rVV10 gives VPd6In (No. 123) a density of states within about 0.2 eV of the Fermi level of 0.610 states/eV per atom, a spin polarisation near the Fermi level of 46.68 % and a largest spin moment on one atom of 0.730 μB. LDA (VWN) predicts that Pd4Cu5 (I4/mmm) has a density of states within about 0.2 eV of the Fermi level of 0.558 states/eV per atom. HISS predicts that Mn2P (No. 194) has a density of states within about 0.2 eV of the Fermi level of 0.374 states/eV per atom, a shear modulus (Hill average) of 122.4 GPa, a Young's modulus (Hill average) of 314.9 GPa, an elastic constant C11 of 386.9 GPa, an elastic constant C12 of 193.3 GPa and an elastic constant C13 of 145.1 GPa. SCAN predicts that LaBi (No. 123) (at 4.5 GPa) has a density of states within about 0.2 eV of the Fermi level of 0.380 states/eV per atom. LAK gives Ag5Li3 (No. 123) (at 9 GPa) a density of states within about 0.2 eV of the Fermi level of 0.299 states/eV per atom. LDA predicts that L12 LaSn3 (No. 221) has a density of states within about 0.2 eV of the Fermi level of 0.660 states/eV per atom and a mean Fermi velocity of 6.203 10⁵ m/s. OFR2 predicts that TaMoCo4Al2 (No. 123) has a density of states within about 0.2 eV of the Fermi level of 0.338 states/eV per atom, a spin polarisation near the Fermi level of 86.55 % and a largest spin moment on one atom of 1.141 μB. WC predicts that TiTaNiGa5 (No. 123) has a density of states within about 0.2 eV of the Fermi level of 0.730 states/eV per atom, a spin polarisation near the Fermi level of -2.46 % and a largest spin moment on one atom of 0.370 μB. r2SCAN+rVV10 predicts that MgTi2N (No. 12) (on the lattice of MgZr2N) has a density of states within about 0.2 eV of the Fermi level of 0.773 states/eV per atom and a mean Fermi velocity of 2.625 10⁵ m/s. GGA-PBEsol predicts that Mo3Ge (No. 221) has a density of states within about 0.2 eV of the Fermi level of 0.906 states/eV per atom and a mean Fermi velocity of 4.091 10⁵ m/s. GGA-PBEsol gives CoCrF6 (No. 148) a density of states within about 0.2 eV of the Fermi level of 0.740 states/eV per atom, a spin polarisation near the Fermi level of -100 % and a largest spin moment on one atom of 2.867 μB. rMS-RPBEl predicts that AuPd2AgSn2 (P3m1) has a density of states within about 0.2 eV of the Fermi level of 0.323 states/eV per atom. HSE gives TaW2N3 (No. 155) (on the lattice of TaV2N3) a density of states within about 0.2 eV of the Fermi level of 0.325 states/eV per atom, a shear modulus (Hill average) of 295.7 GPa, a Young's modulus (Hill average) of 767.8 GPa, an elastic constant C11 of 977.5 GPa, an elastic constant C12 of 364.9 GPa and an elastic constant C13 of 473.9 GPa. r2SCAN+D3(BJ) predicts that W2NbS6 (P-6m2) has a density of states within about 0.2 eV of the Fermi level of 0.301 states/eV per atom. WC gives HfRh6Ga (No. 123) a density of states within about 0.2 eV of the Fermi level of 0.846 states/eV per atom. LDA gives W2Ru5 (R-3m) a density of states within about 0.2 eV of the Fermi level of 1.128 states/eV per atom. GGA-PBEsol predicts that HfTiAg (No. 107) has a density of states within about 0.2 eV of the Fermi level of 0.514 states/eV per atom and a mean Fermi velocity of 3.958 10⁵ m/s. GGA-PBEsol predicts that Pt5Si (No. 189) has a density of states within about 0.2 eV of the Fermi level of 0.904 states/eV per atom. MS-B86bl gives Sc2Au2Cd3 (No. 166) (-3.6% biaxial strain in the (0001) plane) a density of states within about 0.2 eV of the Fermi level of 0.463 states/eV per atom. GGA-PBEsol gives PdNi3 (No. 139) a density of states within about 0.2 eV of the Fermi level of 1.621 states/eV per atom, a spin polarisation near the Fermi level of -79.95 %, a shear modulus (Hill average) of 94.64 GPa, a Young's modulus (Hill average) of 248.1 GPa, an elastic constant C11 of 296.9 GPa and an elastic constant C12 of 182.6 GPa. HSE predicts that Ti2PSb (No. 194) has a density of states within about 0.2 eV of the Fermi level of 0.284 states/eV per atom. HISS predicts that V6SnSi (No. 200) (remark: doubtful: the cells may be in different spin or electronic states, so their differences needn't come from the stated change) has a density of states within about 0.2 eV of the Fermi level of 0.928 states/eV per atom. TM predicts that RuZrNbN2 (No. 160) (-3% uniaxial strain along [0001], other dimensions held) has a density of states within about 0.2 eV of the Fermi level of 0.578 states/eV per atom. HSE gives CuSe (No. 160) a density of states within about 0.2 eV of the Fermi level of 0.595 states/eV per atom.